DFT results

| crystal | symmetry | case | method | result |
|---|---|---|---|---|
| C2 Si3 | Imm2, No. 44 | - | PET-OMat-S (machine-learned potential) | atomic volume 12.0 Å^3/atom |
| Te4 V1 Zr1 | P2/m, No. 10 | two-dimensional crystal, 1-layer-thick film | rVV10 | cleavage energy 0.48 J m⁻² |
| Ag1 Al2 Ni3 Ti6 | I4mm, No. 107 | - | EAM (force field) | shear modulus (VRH average) 31.23 GPa; isotropic Young's modulus in the Voigt–Reuss–Hill (VRH) scheme 84.27 GPa; highest phonon frequency at q = 0 for the cell used in the calculation 294.2 1/cm; mixing energy relative to Ti3Ni2Al and Ti3Ag2Al in the P4/mmm structure 27.43 meV atom⁻¹; Poisson's ratio from the Hill-averaged bulk and shear moduli 0.349; aggregate compressional wave velocity VP 4.980 km/s |
| La4GaSb | C2/c | - | HISS | mean density of states in a window of roughly ±0.4 eV centred on EF 0.782 states/eV per atom |
| C4 Ta1 Ti4 V3 | R3m, No. 160 | magnesium replacing titanium (site 2 of 2), 1 out of 8 | SevenNet-l3i5 (machine-learned potential) | energy of substitution 1.57 eV |
| NiCu4Al5 | P4/mmm | (110) surface, 8.3 Å film | PET-OMat-S (machine-learned potential) | surface formation energy 1.07 J m⁻² |
| HfAgGe2 | P4/nmm | - | PET-MAD-S 1.6 (machine-learned potential) | K0 117 GPa |
| Cr4 Mo1 Sc1 | F-43m, No. 216 | - | DFT-PBEsol | heat of formation 0.04 eV per atom |